When a surface Mg atom (bonded to 5 O, and to N of the adsorbate; 0.2 Å above the adsorbate-free surface's top heavy atom; one of 3 alike) beside intact adsorbed Hf(NMe2)4 on pristine MgO(100) (adsorbed at an areal density of 0.71/nm²) is calculated with PBEsol ΔSCF on r2SCAN+rVV10 geometries (remark: its lab check passed, but had no case like this; its calibration, in a metal, may not carry over), the binding energy Eb of the magnesium 2p3/2 level with respect to the vacuum level of the surface without adsorbates (calibrated to one measured line) is 53.35 eV. When a Mg atom (bonded to 2 C, and to 4 O of the surface) of intact adsorbed MgCp2 on amorphous Al2O3 surface with OH at an areal density of 7.2 nm⁻² (adsorbed at an areal density of 0.90/nm²) is calculated with PBEsol ΔSCF on r2SCAN+rVV10 geometries (remark: its lab check passed, but had no case like this; one small patch, and a learned potential made the glass; the surface is metastable, as it has a lower form; partly dissociated, with a bond stretched by over 18%; its calibration, in a metal, may not carry over; a bond of the surface opens), the binding energy Eb of the magnesium 2p3/2 level with respect to the vacuum level of the surface without adsorbates (calibrated to one measured line) is 55.22 eV. When a Mg atom (in C5H5Mg; bonded to 5 C, and to Si of the surface) of the adsorbed product of the step Si-H* + MgCp2 → Si-Mg(C5H5)* + CpH on H-covered Si(100)-p(2×1) with all dimers doubly occupied (one H per dimer Si) (adsorbed at an areal density of 0.85/nm²) is calculated with r2SCAN ΔSCF on r2SCAN+rVV10 geometries (remark: its lab check passed, but had no case like this; its calibration, in a metal, may not carry over; the product may have lower forms), the binding energy Eb of the magnesium 2p3/2 level with respect to the vacuum level of the surface without adsorbates (calibrated to one measured line) is 55.37 eV. We ran PBEsol ΔSCF on r2SCAN+rVV10 geometries on a Mg atom (bonded to 6 C, and to 2 N of the surface) of intact adsorbed MgCp2 on amorphous Si3N4 slab terminated by NH2 (4.3 nm⁻²) and NH (4.3 nm⁻²) (adsorbed at an areal density of 0.86/nm²) (remark: its lab check passed, but had no case like this; one small patch, and a learned potential made the glass; the surface is metastable, as it has a lower form; partly dissociated, with a bond stretched by over 18%; its calibration, in a metal, may not carry over) and found that its binding energy Eb of the magnesium 2p3/2 level with respect to the vacuum level of the surface without adsorbates (calibrated to one measured line) is 54.01 eV. We ran RPBE ΔSCF on r2SCAN+rVV10 geometries on a Mg atom (bonded to 10 C) of gaseous bis(cyclopentadienyl)magnesium (MgCp2) (isolated molecule) (remark: its lab check passed, but lacked some of these elements; its calibration, in a metal, may not carry over) and found that its Mg 2p3/2 photoelectron peak position on a vacuum-referenced binding-energy scale calibrated with one experimental line is 56.52 eV. We ran r2SCAN ΔSCF on r2SCAN+rVV10 geometries on a Mg atom (in C5H5Mg; bonded to 5 C, and to 3 Rh of the surface) of reacted MgCp2 (split into C5H5Mg (on Rh) and C5H5 (on Rh)) on clean (111) surface of rhodium (adsorbed at an areal density of 1.01/nm²) (remark: its lab check passed, but had no case like this; its calibration, in a metal, may not carry over; other products may be lower) and found that its Fermi-referenced Mg 2p3/2 XPS binding energy calibrated to a single measured peak is 49.49 eV. We ran r2SCAN ΔSCF on r2SCAN+rVV10 geometries on a Mg atom (bonded to 4 C, and to 3 Ir of the surface) of intact adsorbed MgCp2 on clean (111) surface of iridium (adsorbed at an areal density of 0.98/nm²) (remark: its lab check passed, but had no case like this; partly dissociated, with a bond stretched by over 18%; its calibration, in a metal, may not carry over) and found that its Fermi-referenced Mg 2p3/2 XPS binding energy calibrated to a single measured peak is 50.42 eV. When a Mg atom (bonded to 5 C, and to 2 Ni and Si of the surface) of intact adsorbed MgCp2 on bare (010) surface of NiSi (space group Pnma, b < a and b < c) (adsorbed at an areal density of 0.89/nm²) is calculated with RPBE ΔSCF on r2SCAN+rVV10 geometries (remark: its lab check passed, but had no case like this; the thin slab distorts; the surface is metastable, as it has a lower form; partly dissociated, with a bond stretched by over 18%; its calibration, in a metal, may not carry over; at best metastable, as a reacted form is lower), the Fermi-referenced Mg 2p3/2 XPS binding energy calibrated to a single measured peak is 50.43 eV. We ran r2SCAN ΔSCF on r2SCAN+rVV10 geometries on a Mg atom (bonded to 7 C, and to 2 Si and Ti of the surface) of intact adsorbed MgCp2 on clean C54-TiSi2(001) slab (adsorbed at an areal density of 0.64/nm²) (remark: its lab check passed, but had no case like this; the thin slab distorts; the surface is metastable, as it has a lower form; partly dissociated, with a bond stretched by over 18%; its calibration, in a metal, may not carry over) and found that its Fermi-referenced Mg 2p3/2 XPS binding energy calibrated to a single measured peak is 50.87 eV. When a Mg atom (in H2MgN; bonded to N, and to 2 O of the surface) of the adsorbed product of the step O-Mg(C5H5)* + NH3 → O-Mg(NH2)* + CpH (earlier: MgCp2 binds at O-H and loses Cp as CpH) on hydroxylated α-cristobalite SiO2(101) (single silanols, 4.9 OH/nm²) (adsorbed at an areal density of 0.61/nm²) is calculated with PBEsol ΔSCF on r2SCAN+rVV10 geometries (remark: its lab check passed, but had no case like this; its calibration, in a metal, may not carry over; the product may have lower forms), the binding energy Eb of the magnesium 2p3/2 level with respect to the vacuum level of the surface without adsorbates (calibrated to one measured line) is 56.23 eV.